Simulation summary

With RPBE, we obtain for ordered In0.5Al0.5P (space group P3m1) a direction-averaged hole mass mh (harmonic mean) of 0.316 m0.

With LDA, we obtain for TlYTe2 (space group R-3m) (on the lattice of KYTe2) (remark: doubtful: the gap is so narrow that the bands may be inverted) a direction-averaged hole mass mh (harmonic mean) of 0.175 m0.

Calculations on B1 lithium chloride with GGA-PBEsol (remark: doubtful) yield a direction-averaged hole mass mh (harmonic mean) of 1.114 m0.

With GGA-PBEsol, we obtain for BeZn2S3 (space group P3m1) (+1% isotropic strain within the (10-10) plane) a direction-averaged hole mass mh (harmonic mean) of 0.449 m0, an energy difference ΔE with respect to the unstrained lattice of 1.553 meV atom⁻¹ and an average in-plane stress (tensile positive) of 1.535 GPa.

Calculations on ordered Rb0.75Na0.25Br (space group Pm-3m) with PBE+D4 yield a direction-averaged hole mass mh (harmonic mean) of 1.367 m0.

With GGA-PBEsol, we obtain for Ba2PI (space group R-3m) a direction-averaged hole mass mh (harmonic mean) of 1.230 m0, an isotropic shear modulus μ (Hill approximation) of 15.28 GPa, a Hill-averaged Young's modulus of 38.92 GPa, a c11 of 51.83 GPa and a c12 of 16.73 GPa.

With GGA-PBE, we obtain for zincblende aluminum arsenide (space group F-43m) (under biaxial strain of +2% in the (111) plane, other dimensions fixed) a direction-averaged hole mass mh (harmonic mean) of 0.218 m0, an energy difference ΔE with respect to the unstrained lattice of 9.447 meV atom⁻¹ and an average in-plane stress (tensile positive) of 3.065 GPa.

With GGA-PBE, we obtain for rhombohedral lithium niobate (space group R3c) (under 8 GPa) (remark: doubtful) a direction-averaged hole mass mh (harmonic mean) of 1.831 m0.

With PW91, we obtain for zincblende cadmium selenide a direction-averaged hole mass mh (harmonic mean) of 0.137 m0. In the lab, CdSe (P63mc) shows a hole mass of 0.6 m_e.

With GFN1-xTB (tight binding), we obtain for 3C-silicon carbide (space group F-43m) (+3% isotropic strain within the (110) plane) a direction-averaged hole mass mh (harmonic mean) of 0.754 m0, an energy difference ΔE with respect to the unstrained lattice of 28.02 meV atom⁻¹ and an average in-plane stress (tensile positive) of 12.72 GPa. Experiment gives unstrained SiC (3C, F-43m) a hole mass of 0.45 m_e.

With GGA-PBEsol, we obtain for La2O2Te (space group I4/mmm) (+4.5% biaxial strain in the (001) plane) a direction-averaged hole mass mh (harmonic mean) of 0.538 m0, an energy difference ΔE with respect to the unstrained lattice of 39.92 meV atom⁻¹ and an average in-plane stress (tensile positive) of 6.260 GPa.

Calculations on CdPbS2 (space group P-4m2) (with the lattice vectors of CdHgS2) with GLLB-SC yield a direction-averaged hole mass mh (harmonic mean) of 0.682 m0.

With GGA-PBE, we obtain for BN (space group F-43m) a direction-averaged hole mass mh (harmonic mean) of 0.520 m0.

With WC, we obtain for ordered Sc0.5Al0.5N (space group P4/mmm) a direction-averaged hole mass mh (harmonic mean) of 0.273 m0.

Calculations on BAl2PAs2 (space group P3m1) with SCAN yield a direction-averaged hole mass mh (harmonic mean) of 0.271 m0.

With rev-vdW-DF2, we obtain for rocksalt strontium sulfide a direction-averaged hole mass mh (harmonic mean) of 0.518 m0.

Calculations on PbTiO3 (space group P4mm) (at 4 GPa) with r²SCAN yield a direction-averaged hole mass mh (harmonic mean) of 0.473 m0.

With GGA-PBEsol, we obtain for NaCl-type strontium selenide a direction-averaged hole mass mh (harmonic mean) of 0.401 m0, an isotropic shear modulus μ (Hill approximation) of 29.22 GPa, a Hill-averaged Young's modulus of 72.18 GPa, a c11 of 106.9 GPa and a c12 of 14.71 GPa.

Calculations on ZnS (zinc sulfide) (space group F-43m) (with the lattice vectors of ZnSe) with PBE+SOC yield a direction-averaged hole mass mh (harmonic mean) of 0.334 m0. As measured, unstrained ZnS (zincblende, F-43m) has a hole mass of 0.59 m_e (300 K).

With r²SCAN, we obtain for hexagonal La2O2S (space group P-3m1) (+1.6% biaxial strain in the (0001) plane) a direction-averaged hole mass mh (harmonic mean) of 1.813 m0, an energy difference ΔE with respect to the unstrained lattice of 5.347 meV atom⁻¹ and an average in-plane stress (tensile positive) of 2.730 GPa.

With LDA, we obtain for rocksalt calcium selenide (space group Fm-3m) a direction-averaged hole mass mh (harmonic mean) of 0.355 m0, an isotropic shear modulus μ (Hill approximation) of 37.86 GPa, a Hill-averaged Young's modulus of 93.14 GPa, a c11 of 133.4 GPa, a c12 of 19.53 GPa and a c44 of 28.65 GPa.

Calculations on CuAu-I Ga0.5Al0.5As (-0.8% strain applied along the [001] axis) with AM05 yield a direction-averaged hole mass mh (harmonic mean) of 0.161 m0, an energy difference ΔE with respect to the unstrained lattice of 0.361 meV atom⁻¹ and a uniaxial normal stress (compression negative) of -0.597 GPa.

Calculations on HfSiC2 (space group P3m1) (-2.4% strain along the [1-100] axis, no transverse cell relaxation) with r²SCAN yield a direction-averaged hole mass mh (harmonic mean) of 0.625 m0.

Calculations on ordered Sn0.25Si0.75 (space group P-4m2) (under biaxial strain of +1.5% in the (001) plane, other dimensions fixed) with GGA-PBEsol (remark: doubtful: the gap is so narrow that the bands may be inverted) yield a direction-averaged hole mass mh (harmonic mean) of 0.151 m0.